DFT results

compound, symmetry, system, functional, calculated band gap E_g [eV]
Sr2Zn3, Cmce, "(110) face, thickness t = 9.9 Å", HSE, 0.00
Mg4AlSn, P4/mmm, "(101) face, thickness t = 11.6 Å", vdW-DF-C09, 0.00
HfPo, Fm-3m, "(001) surface, 5.9 Å film", PBEsol+SOC, 0.00
double perovskite Sr2CuOsO6, -, -, r²SCAN+D3(BJ)-ATM, 0.00
Ti3Nb3GeSi2, -, "(10-10) film, about 12 Å thick (on the ordered crystal's own axes), with Pt for the outermost Si", r²SCAN, 0.00
MgSc2Ir, P4/mmm, "(110) face, thickness t = 13.2 Å", HSE, 0.00
BaAs2Te2Se6, P-1, "(110) surface, 8.6 Å film", r²SCAN, 1.25
TiZn3, -, "(0001) film, about 8 Å thick, with Pt for the outermost Zn", HISS, 0.00